crystal & symmetry & method & remark & E_f [eV atom⁻¹] \\
\hline
ZnPdCuSn & No. 119 & PBEsol & - & -0.24 \\
ordered ZnSn0.5Si0.5As1.5P0.5 & No. 1 & PBEsol & - & -0.18 \\
CaIn3 & No. 221 & LDA & - & -0.41 \\
Ir3Ga2B & No. 25 & r²SCAN+SOC & doubtful: it includes the strain energy of another functional's geometry & -0.35 \\
Fe2P-type Pt2Ge & P-62m & BEEF-vdW & - & -0.33 \\
AgTl2TaO4 & No. 8 & SevenNet-l3i5 (machine-learned potential) & - & -1.49 \\
NiAu3 & No. 139 & OFR2 & - & 0.08 \\
Rh2ZnGa & No. 123 & HSE06 & - & -0.83 \\
Cs3RbI4 & Cmmm & PBEsol & - & -1.69 \\
Sc2V2O7 & No. 12 & r2SCAN & - & -3.20 \\
AgIn2Ga3S4Se4 & P2 & HSE06 & - & -0.66 \\
NaAgAsCl6 & No. 5 & LDA & doubtful: it includes the strain energy of another functional's geometry & -0.94 \\
Hg3Zn3Se5Te & No. 156 & r²SCAN-L & - & -0.41 \\
ordered Mg0.8Zn0.2S0.4Se0.6 & No. 44 & BEEF-vdW & - & -1.25 \\
Zr4BN3 & No. 221 & PBEsol & - & -1.64 \\
CdGaSbS & No. 160 & HSE06 & - & -0.49 \\